Calculated properties

When lanthanum-doped Hf0.5Zr0.5O2 in the polar Pca2_1 phase, La on 12.5% of cation sites with compensating V_O on 3.12% of O sites ((111) film at 0% biaxial strain, one quasi-random Hf14Zr14La4O62 cell, uniform polarization reversal with oxygen crossing the cation planes, through Pbcm) is calculated with r2SCAN+rVV10 (remark: includes an atom's hop to another site), the mean travel of the anions relative to the cations is 0.815 Å and the effective charge of an anion over its travel is -2.01 e. We ran r2SCAN+rVV10 on polar orthorhombic (Pca21) Hf0.5Zr0.5O2 with Ba on 3.12% of the cation sites and compensating vacancies on 1.56% of the O sites ((111) film at -1% biaxial strain, one quasi-random Zr16Hf15BaO63 cell, uniform polarization reversal with oxygen crossing the cation planes, through Pbcm) and found that its mean travel of the anions relative to the cations is 0.651 Å and its effective charge of an anion over its travel is -2.04 e. We ran r2SCAN+rVV10 on polar orthorhombic (Pca21) ZrO2 with Y on 6.25% of the cation sites and W on 3.12% of the cation sites (stress-free, one quasi-random Zr29Y2WO64 cell, uniform polarization reversal through the tetragonal structure) and found that its mean travel of the anions relative to the cations is 0.568 Å and its effective charge of an anion over its travel is -1.97 e. We ran r2SCAN+rVV10 on gallium-doped Hf0.25Zr0.75O2 in the polar Pca2_1 phase, Ga on 6.25% of cation sites with compensating V_O on 1.56% of O sites (stress-free, one quasi-random Zr23Hf7Ga2O63 cell, uniform polarization reversal with the polar and spacer layers swapping roles) and found that its mean travel of the anions relative to the cations is 0.476 Å and its effective charge of an anion over its travel is -1.96 e. When polar orthorhombic (Pca21) Hf0.5Zr0.5O2 with Mg on 3.12% of the cation sites and Ta on 6.25% of the cation sites (stress-free, one quasi-random Zr15Hf14Ta2MgO64 cell, uniform polarization reversal with the polar and spacer layers swapping roles) is calculated with r2SCAN+rVV10, the mean travel of the anions relative to the cations is 0.564 Å and the effective charge of an anion over its travel is -1.97 e. We ran r2SCAN+rVV10 on polar orthorhombic (Pca21) Hf0.5Zr0.5O2 with Sr on 6.25% of the cation sites and Ta on 12.5% of the cation sites (stress-free, one quasi-random Hf13Zr13Ta4Sr2O64 cell, uniform polarization reversal through the tetragonal structure) and found that its mean travel of the anions relative to the cations is 0.545 Å and its effective charge of an anion over its travel is -1.96 e. When lutetium-doped ZrO2 in the polar Pca2_1 phase, Lu on 6.25% of cation sites with compensating V_O on 1.56% of O sites ((111) film at 0% biaxial strain, one quasi-random Zr30Lu2O63 cell, uniform polarization reversal through the tetragonal structure) is calculated with r2SCAN+rVV10, the mean travel of the anions relative to the cations is 0.536 Å and the effective charge of an anion over its travel is -1.97 e. We ran r2SCAN+rVV10 on wurtzite AlN with Be on 16.7% of the cation sites and Ti on 16.7% of the cation sites (stress-free, one quasi-random Al32Be8Ti8N48 cell, uniform polarization reversal through the layered hexagonal structure) and found that its mean travel of the anions relative to the cations is 1.107 Å and its effective charge of an anion over its travel is -2.97 e. We ran r2SCAN+rVV10 on wurtzite GaN with In on 16.7% of the cation sites ((0001) film at +2% biaxial strain, one quasi-random Ga40In8N48 cell, uniform polarization reversal through the layered hexagonal structure) and found that its mean travel of the anions relative to the cations is 1.221 Å and its effective charge of an anion over its travel is -3.04 e. We ran r2SCAN+rVV10 on barium-doped Hf0.25Zr0.75O2 in the polar Pca2_1 phase, Ba on 3.12% of cation sites with compensating V_O on 1.56% of O sites (stress-free, one quasi-random Zr24Hf7BaO63 cell, uniform polarization reversal with the polar and spacer layers swapping roles) and found that its mean travel of the anions relative to the cations is 0.535 Å and its effective charge of an anion over its travel is -1.96 e. We ran r2SCAN+rVV10 on anion-doped polar o-Hf0.5Zr0.5O2 with 3.12% of the anion sites occupied by N and 1.56% of the O sites vacant as charge compensation ((001) film at 0% biaxial strain, one quasi-random Hf16Zr16O61N2 cell, uniform polarization reversal through the tetragonal structure) (remark: the tetragonal structure is distorted) and found that its mean travel of the anions relative to the cations is 0.535 Å and its effective charge of an anion over its travel is -1.97 e. When wurtzite Zn0.67Mg0.33O with Li on 4.17% of the cation sites and compensating vacancies on 2.08% of the O sites (stress-free, one quasi-random Zn30Mg16Li2O47 cell, uniform polarization reversal through the layered hexagonal structure) is calculated with r2SCAN+rVV10, the mean travel of the anions relative to the cations is 1.171 Å and the effective charge of an anion over its travel is -2.00 e. We ran r2SCAN+rVV10 on polar orthorhombic (Pca21) ZrO2 with Sr on 3.12% of the cation sites and Mo on 3.12% of the cation sites (stress-free, one quasi-random Zr30SrMoO64 cell, uniform polarization reversal with the polar and spacer layers swapping roles) and found that its mean travel of the anions relative to the cations is 0.563 Å and its effective charge of an anion over its travel is -1.97 e. We ran r2SCAN+rVV10 on lanthanum-doped ZrO2 in the polar Pca2_1 phase, La on 6.25% of cation sites with compensating V_O on 1.56% of O sites ((001) film at +3% biaxial strain, one quasi-random Zr30La2O63 cell, uniform polarization reversal with oxygen crossing the cation planes, through Pbcm) and found that its mean travel of the anions relative to the cations is 0.788 Å and its effective charge of an anion over its travel is -2.10 e. We ran r2SCAN+rVV10 on polar orthorhombic (Pca21) HfO2 with Sc on 9.38% of the cation sites and V on 9.38% of the cation sites (stress-free, one quasi-random Hf26Sc3V3O64 cell, uniform polarization reversal through the tetragonal structure) (remark: the tetragonal structure is distorted) and found that its mean travel of the anions relative to the cations is 0.476 Å and its effective charge of an anion over its travel is -1.96 e. We ran r2SCAN+rVV10 on wurtzite-type Al0.75Sc0.25N with calcium substituted on 4.17% and hafnium on 4.17% of the cation sites (stress-free, one quasi-random Al32Sc12Hf2Ca2N48 cell, uniform polarization reversal through the layered hexagonal structure) and found that its mean travel of the anions relative to the cations is 1.053 Å and its effective charge of an anion over its travel is -3.03 e.